With r2SCAN, we obtain for Li4ZrF8 (Pnma) a linear pressure coefficient of E$_{g}$ of 27.4 meV/GPa, a calculated dE_g/d ln V of -1.86 eV, a calculated direct-gap volume deformation potential a$_{V}$ of -1.86 eV and a bulk modulus of 67.7 GPa.
Calculations on tetragonal Pd1 Pt2 V1 (P4/mmm, #123) with r2SCAN yield a density of electronic states at ε$_{F}$ of 0.98 per eV per atom.
Calculations on orthorhombic Ga4 Y1 Zr1 (Immm, #71) with r2SCAN yield a density of electronic states at ε$_{F}$ of 0.31 per eV per atom.
With r2SCAN, we obtain for monoclinic Ir1 Ni1 Y2 (P2$_{1}$/m, #11) a formation energy from the elements of -0.66 eV per atom.
With r2SCAN, we obtain for monoclinic C3 Ge3 Mo2 Sc4 (C2/c, #15) a V$_{zz}$ at the Mo nucleus of 2.75 ×10²¹ V/m², a Mo quadrupolar asymmetry parameter η$_{Q}$ of 0.70, a magnitude of e²qQ/h at the Mo site of 1.46 MHz and a highest zero-field quadrupole resonance frequency of the Mo nuclei of 0.407 MHz.
With r2SCAN, we obtain for hexagonal C1 Hf1 Te1 Zr1 (P$\bar{6}$m2, #187) a real dielectric function ε$_{1}$(633 nm) of 0.01 and an optical dielectric constant (imaginary part, 633 nm) of 14.
With r2SCAN, we obtain for tetragonal Ac2 H1 N1 Te1 (I$\bar{4}$m2, #119) a CBM effective mass of 0.59 m_e.
With r2SCAN, we obtain for YMg14Ga (Amm2) (remark: metallic, and in good metals electrons carry most of the heat) a Pugh's ratio B/G of 2.80, a v$_{l}$ of 5.18 km/s, a shear-wave speed c$_{s}$ of 2.55 km/s, a mean sound speed of 2.86 km/s, a θ$_{Debye}$ of 301 K and a theoretical minimum κ$_{L}$ of 0.71 W/mK.
Calculations on monoclinic Sb6 Y5 Zr1 (C2/m, #12) with r²SCAN+rVV10 yield a 4d orbital population per Y atom (occupied states) of 2.0, a 4d orbital population per Zr atom (occupied states) of 2.9, a Zr 4d-band center vs. E$_{F}$ (occupied states) of -2.73 eV, a 5s orbital population per Sb atom (occupied states) of 1.5, a Sb 5s-band center vs. E$_{F}$ (occupied states) of -9.59 eV and a 5p orbital population per Sb atom (occupied states) of 3.9.
With r2SCAN, we obtain for orthorhombic Ba5 Ir2 Sr3 (Ibam, #72) a nearest-neighbour bond length d(Ba–Ir) of 2.83 angstrom, a nearest-neighbour bond length d(Sr–Ir) of 2.97 angstrom and a nearest-neighbour spacing d(Ba–Ba) of 4.19 angstrom.
Calculations on tetragonal Ga2 In1 Se4 (P$\bar{4}$2m, #111) with r²SCAN+rVV10 yield a reflectance at a wavelength of 450 nm of 24 %, a reflectance at a wavelength of 550 nm of 15 %, a reflectance at a wavelength of 633 nm of 9 % and a reflectance at a wavelength of 650 nm of 9 %.
Calculations on orthorhombic As1 O6 Tl1 W1 (Ima2, #46) with r²SCAN shifted to the HSE06 gap yield a refractive index along the a axis at 589 nm of 2.25, a refractive index along the b axis at 589 nm of 2.28 and a refractive index n in the crystallographic c direction at λ = 589 nm of 2.23.
With r2SCAN, we obtain for orthorhombic Au1 S4 Ta2 (Imm2, #44) a modulus of rigidity of 29.0 GPa, a Young's modulus of elasticity of 77.0 GPa, a Poisson's ratio ν of 0.33, a crystal density of 7.65 g/cm³, a bulk modulus of 73.8 GPa and a universal anisotropy index (5G_V/G$_{R}$ + K$_{V}$/K$_{R}$ − 6) of 7.4.
With r2SCAN, we obtain for rhombohedral Ir1 Ni1 (R$\bar{3}$m, #166) an average imaginary part of the interband relative permittivity (800–2500 nm) of 81.
With r2SCAN, we obtain for SrMg2(AsO4)2 (P-1) an effective mass of holes at an angle of 9° to [1$\bar{1}$1] of 15 m_e, an effective mass of holes at an angle of 12° to [1$\bar{1}$$\bar{1}$] of 18 m_e and an effective mass of holes at an angle of 28° to [110] of 22 m_e.
With r²SCAN+U+rVV10, we obtain for triclinic Br6 K1 Ti1 Tl2 (P$\bar{1}$, #2) a centre of gravity of the occupied Ti 3d states with respect to the top of the valence band of -2.23 eV, a 4p orbital population per Br atom (occupied states) of 5.5 and a centre of gravity of the occupied Br 4p states with respect to the top of the valence band of -2.43 eV.
With r²SCAN+rVV10, we obtain for defect chalcopyrite HgGa$_{2}$Se$_{4}$ a centre of gravity of the occupied Se 4p states with respect to the top of the valence band of -2.30 eV.
With r²SCAN+rVV10 shifted to the HSE06 gap, we obtain for tetragonal Br6 Cs2 Hg1 S1 (I4/mmm, #139) a refractive index n (λ → ∞) of 2.37, an electronic dielectric constant of 5.61, a refractive index at a wavelength of 589 nm of 2.91, an optical anisotropy Δn in the long-wavelength limit of 0.164, a birefringence value (Δn) at λ = 589 nm of 0.247 and a direct absorption edge (α = 1 μm⁻¹) of 2.23 eV.
Calculations on monoclinic Au3 Ca3 Ga8 (C2/m, #12) with r2SCAN yield an unscreened intraband plasma energy of 4.10 eV, a lowest principal unscreened plasma frequency of 3.53 eV, a lowest plasmon frequency of 13.33 eV, a negative of the ratio of the real to the imaginary part of the permittivity at 633 nm of 0.46, an absorptance averaged over the solar spectrum in the opaque limit of 33 % and a luminous transmittance of a 10 nm thick film of 21 %.
Calculations on orthorhombic Hg1 Np1 Rb1 Te3 (Cmcm, #63) with r²SCAN+rVV10 yield a centre of gravity of the occupied Np 5f states with respect to the top of the valence band of -0.88 eV, a 5s orbital population per Te atom (occupied states) of 1.8, a centre of gravity of the occupied Te 5s states with respect to the top of the valence band of -11.22 eV, a 5p orbital population per Te atom (occupied states) of 4.7 and a centre of gravity of the occupied Te 5p states with respect to the top of the valence band of -2.48 eV.
Calculations on rhombohedral Cs5 Pb8 Tl1 (R$\bar{3}$m, #166) with r2SCAN yield a formation energy from the elements of -0.32 eV per atom.
Calculations on monoclinic Hf1 Nb2 Se6 (C2/m, #12) with r²SCAN+rVV10 yield a mean atomic volume of 23.1 A^3/atom.
Calculations on tetragonal C$_{8}$H$_{16}$O$_{4}$ (I4, #79) with r²SCAN+rVV10 yield an effective hole mass parallel to the ab plane of 14 m_e and a m*$_{h}$,∥c of 0.69 m_e.
With r2SCAN, we obtain for tetragonal Ag1 Au5 Nb4 (P4/mmm, #123) an unscreened intraband plasma energy of 5.96 eV, a lowest principal unscreened plasma frequency of 3.48 eV, a lowest plasmon frequency of 12.23 eV, a negative of the ratio of the real to the imaginary part of the permittivity at 633 nm of 0.56, an absorptance averaged over the solar spectrum in the opaque limit of 32 % and a luminous transmittance of a 10 nm thick film of 27 %.